DFT results

a-Al2O3 with a surface OH coverage of 7.2 per nm², reaction BuNH2 → C4H10N* + H* (by N-H scission; BuNH2 = butylamine), cell footprint 1.11 nm², gas pressure set to 10 Pa by transition-state theory on HSE06-D3(BJ)//r2SCAN+rVV10 (remark: r2SCAN+rVV10 missed its lab check on sticking probabilities; one patch of a glass that a learned potential made; the slab has a lower form; with estimated vibrations) → log10 of the rate constant of the reaction from the adsorbed state in s⁻¹ (250 °C) -0.1
a-HfO2 with a surface OH coverage of 6.7 per nm², reaction O-[C3H9Si]* + Hf(NEtMe)4 → O-Hf(NEtMe)3* + [C3H9Si]NEtMe (Hf(NEtMe)4 = tetrakis(ethylmethylamido)hafnium) at a full inhibitor layer of (dimethylamino)trimethylsilane (bound by SiMe3(NMe2) + H* → SiC3H9* + C2H7N; 2.5 per nm²), less one molecule per cell,, cell footprint 1.19 nm², gas pressure set to 10 Pa by transition-state theory on optB88-vdW//r2SCAN+rVV10 (remark: not checked against measurements; crowded by its periodic images; one patch of a glass that a learned potential made; other bonds change too; with estimated vibrations) → log10 of the rate constant of the reaction from the adsorbed state in s⁻¹ (250 °C) -5.1
NH2/NH-terminated amorphous Si3N4 (4.3 NH2/nm², 4.3 NH/nm²), reaction NH2* + APTES → C9H22NO3Si* + NH3 (APTES = (3-aminopropyl)triethoxysilane), cell footprint 1.16 nm², gas pressure set to 10 Pa by transition-state theory on rev-vdW-DF2//r2SCAN+rVV10 (remark: this method missed its lab check on sticking probabilities; crowded by its periodic images; its edge-sharing tetrahedra may be unusually reactive; one patch of a glass that a learned potential made; the slab has a lower form; with estimated vibrations) → log10 of the rate constant of the reaction from the adsorbed state in s⁻¹ (250 °C) -0.8
clean Ru(0001) surface, reaction Ru(tmm)(CO)3 → Ru(tmm)(CO)2* + CO* (Ru(tmm)(CO)3 = tricarbonyl(trimethylenemethane)ruthenium) at a full inhibitor layer of C6H6 (bound by C6H6 → C6H6*; 2.5 per nm²), cell footprint 1.57 nm², gas pressure set to 10 Pa by transition-state theory on rev-vdW-DF2//r2SCAN+rVV10 (remark: not checked against measurements; from a constrained structure, not a true saddle; includes a rearrangement of the surface; the inhibitors move aside, over an unknown barrier; the top may be a constrained point on the way into the layer; with estimated vibrations) → log10 of the rate constant of the reaction from the adsorbed state in s⁻¹ (250 °C) -2.2
a-SiO2 with a surface OH coverage of 4.1 per nm², reaction O-H* + Hf(MeCp)2Me(OMe) → O-Hf(MeCp)2(OMe)* + CH4 (Hf(MeCp)2Me(OMe) = methoxo(methyl)bis(methylcyclopentadienyl)hafnium) at a full inhibitor layer of trimethoxy(propyl)silane (bound by Si(nPr)(OMe)3 + H* → SiC5H13O2* + CH4O; 2.8 per nm²), less one molecule per cell,, cell footprint 1.45 nm², gas pressure set to 10 Pa by transition-state theory on HSE06-D3(BJ)//r2SCAN+rVV10 (remark: not checked against measurements; an unconfirmed saddle; one patch of a glass that a learned potential made; the slab has a lower form; with estimated vibrations) → log10 of the rate constant of the reaction from the adsorbed state in s⁻¹ (250 °C) 0.4
bare Cu(111), reaction Ru(tmm)(CO)3 → Ru(tmm)(CO)2* + CO* (Ru(tmm)(CO)3 = tricarbonyl(trimethylenemethane)ruthenium) at a full inhibitor layer of methanesulfonic acid (bound by MeSO3H → CH3SO3* + ½ H2; 5.4 per nm²), 1.48 nm² cell, gas at 10 Pa by transition-state theory on rev-vdW-DF2//r2SCAN+rVV10 (remark: not checked against measurements; a higher saddle may lie on the way; a surface atom is drawn up, over an unknown barrier; an unconfirmed saddle; the inhibitors move aside, over an unknown barrier; the reference layer relaxed to a lower form; with estimated vibrations) → log10 of the rate constant of the reaction from the adsorbed state in s⁻¹ (250 °C) -5.2
bare W(110), reaction SiH3(NiPr2) → SiH2(NiPr2)* + H* (SiH3(NiPr2) = (diisopropylamino)silane) at a full inhibitor layer of butanethiol (bound by BuSH → C4H9* + S* + ½ H2; 2.7 per nm²), less one molecule per cell,, 1.48 nm² cell, gas at 10 Pa by transition-state theory on rev-vdW-DF2//r2SCAN+rVV10 (remark: not checked against measurements; from a constrained structure, not a true saddle; with estimated vibrations) → log10 of the rate constant of the reaction from the adsorbed state in s⁻¹ (250 °C) 12.0
Si(100)-(2×1), with one H on each dimer atom, reaction Si-H* + Ru(EtCp)(dmpd) → Si-Ru(dmpd)* + EtCpH (with further changes of bonds; Ru(EtCp)(dmpd) = (2,4-dimethylpentadienyl)(ethylcyclopentadienyl)ruthenium), 1.18 nm² cell, gas at 10 Pa by transition-state theory on optB88-vdW//r2SCAN+rVV10 (remark: r2SCAN+rVV10 missed its lab check on sticking probabilities; a lower path may exist; crowded by its periodic images; the saddle covers only part of the step; with estimated vibrations) → log10 of the rate constant of the reaction from the adsorbed state in s⁻¹ (250 °C) -1.2
clean TiN(100) surface, reaction [C5H4N]* + MoO2Cl2 → Cl* + [C5H4N]MoO2Cl* at a full inhibitor layer of pyridine (bound by pyridine → C5H4N* + ½ H2; 4.5 per nm²), less one molecule per cell,, cell footprint 1.78 nm², gas pressure set to 10 Pa by transition-state theory on rev-vdW-DF2//r2SCAN+rVV10 (remark: not checked against measurements; from a constrained structure, not a true saddle; the adsorbed precursor is ionized, so this holds only at about one per cell; the top may be a constrained point on the way into the layer; with estimated vibrations) → log10 of the rate constant of the reaction from the adsorbed state in s⁻¹ (400 °C) 4.6